With SevenNet-0 (machine-learned potential), we obtain for VTa₂MoC₃ [R3m, no. 160] a G_VRH of 74.61 GPa, a Young's modulus (Voigt–Reuss–Hill average) of 196.9 GPa, an elastic constant C11 of 292.0 GPa, an elastic constant C12 of 137.5 GPa, an elastic constant C13 of 133.7 GPa and an elastic constant C33 of 246.3 GPa. With MACE-MPA-0 (machine-learned potential), we obtain for ScInZr2N4 [Cmmm] a G_VRH of 104.1 GPa, a Young's modulus (Voigt–Reuss–Hill average) of 265.6 GPa, a Hill-averaged Poisson ratio of 0.276, a longitudinal sound velocity vl (polycrystalline) of 7.046 km/s, a transverse elastic wave velocity in the polycrystal of 3.919 km/s and a Debye temperature ΘD from the average sound velocity of 564.5 K. Calculations on In₂HgCu₂SeS₄ [Cm, no. 8] with GGA-PBEsol yield a G_VRH of 22.98 GPa, a Young's modulus (Voigt–Reuss–Hill average) of 62.08 GPa, an ω_max(Γ) of the simulation cell of 323.2 1/cm, a mixing enthalpy with respect to Cm Cu₂HgIn₂S₅ and Cm Cu₂HgIn₂Se₅ of 4.739 meV atom⁻¹, a Hill-averaged Poisson ratio of 0.350 and a longitudinal sound velocity vl (polycrystalline) of 4.186 km/s. Calculations on In4PbGe3Te4 [Cm] with rVV10 yield a G_VRH of 13.74 GPa, a Young's modulus (Voigt–Reuss–Hill average) of 35.36 GPa, an ω_max(Γ) of the simulation cell of 226.7 1/cm, a mixing enthalpy with respect to R3̄m InGeTe and R3̄m InPbTe of -0.408 meV atom⁻¹ and a Hill-averaged Poisson ratio of 0.287. With PET-OMat-S (machine-learned potential), we obtain for TiAg₄S₄ [I4̄2m, no. 121] a G_VRH of 15.66 GPa, a Young's modulus (Voigt–Reuss–Hill average) of 42.03 GPa, an elastic constant C11 of 75.42 GPa, an elastic constant C12 of 37.13 GPa, an elastic constant C13 of 32.48 GPa and an elastic constant C33 of 52.09 GPa. With rVV10, we obtain for HgGeS [P3m1, no. 156] a G_VRH of 5.60 GPa, a Young's modulus (Voigt–Reuss–Hill average) of 15.58 GPa, an elastic constant C11 of 50.24 GPa, an elastic constant C12 of 17.01 GPa and an elastic constant C13 of 17.16 GPa. Calculations on Zr₃Se₃S₂Te [P1, no. 1] with rVV10 yield a G_VRH of 20.71 GPa, a Young's modulus (Voigt–Reuss–Hill average) of 51.30 GPa and a Hill-averaged Poisson ratio of 0.238. With PET-OMat-S (machine-learned potential), we obtain for PbV₂ [I4/mmm, no. 139] a G_VRH of 59.43 GPa, a Young's modulus (Voigt–Reuss–Hill average) of 151.6 GPa, an elastic constant C11 of 194.9 GPa, an elastic constant C12 of 97.43 GPa, an elastic constant C13 of 67.75 GPa and an elastic constant C33 of 164.6 GPa. Calculations on Mg₂BaAs₂ [C2/m, no. 12] with PET-OMAD-S (machine-learned potential) yield a G_VRH of 32.46 GPa, a Young's modulus (Voigt–Reuss–Hill average) of 79.08 GPa, a Hill-averaged Poisson ratio of 0.218, a longitudinal sound velocity vl (polycrystalline) of 4.626 km/s, a transverse elastic wave velocity in the polycrystal of 2.777 km/s and a Debye temperature ΘD from the average sound velocity of 306.8 K. With PET-MAD-S 1.6+D3(BJ) (machine-learned potential), we obtain for Fr3LuF6 [I4/m] a G_VRH of 8.53 GPa, a Young's modulus (Voigt–Reuss–Hill average) of 23.52 GPa, an elastic constant C11 of 42.84 GPa, an elastic constant C12 of 29.85 GPa, an elastic constant C13 of 22.11 GPa and an elastic constant C33 of 58.17 GPa. Calculations on CdCuAgGeSe₂S₂ [C2, no. 5] with PET-OMAD-S+D3(BJ) (machine-learned potential) yield a G_VRH of 17.36 GPa, a Young's modulus (Voigt–Reuss–Hill average) of 48.12 GPa, an ω_max(Γ) of the simulation cell of 353.4 1/cm, a mixing enthalpy with respect to I4̄ AgCuCdGeSe₄ and I4̄ AgCuCdGeS₄ of 4.350 meV atom⁻¹, a Hill-averaged Poisson ratio of 0.386 and a longitudinal sound velocity vl (polycrystalline) of 4.093 km/s. With PET-MAD-S 1.6+D3(BJ) (machine-learned potential), we obtain for InAl4As4Sb [Imm2] a G_VRH of 33.80 GPa, a Young's modulus (Voigt–Reuss–Hill average) of 86.09 GPa, a Hill-averaged Poisson ratio of 0.274, an empirical-model Hv of 5.104 GPa, a longitudinal sound velocity vl (polycrystalline) of 5.018 km/s and a transverse elastic wave velocity in the polycrystal of 2.802 km/s.